Computed values

| Compound | Case | Functional | Remark | Result |
|---|---|---|---|---|
| shorted Mo(110)/t-HfO<sub>2</sub>(100) (P42/nmc)/Mo(110) capacitor | 8 cation planes thick, clamped to the polar phase's lattice, pseudocubic indices, fourfold axis in the plane along the polar phase's long axis, bcc Mo strained to fit the film, abrupt single-domain model | PBEsol on r2SCAN+rVV10 geometries | not checked against measurements | E(capacitor) − E(same capacitor, polar film) 68 meV per formula unit; part of the energy relative to the polar capacitor that comes from the two interfaces and the field -0.15 J/m² |
| a shorted capacitor of tetragonal (P42/nmc) Hf0.5Zr0.5O2 (100) between W(110) electrodes | 8 cation planes thick, ordered alloy, clamped to the polar phase's lattice, pseudocubic indices, fourfold axis in the plane along the polar phase's long axis, bcc W strained to fit the film, abrupt single-domain model | PBEsol with a finer k-mesh on r2SCAN+rVV10 geometries | not checked against measurements | E(capacitor) − E(same capacitor, polar film) 59 meV per formula unit |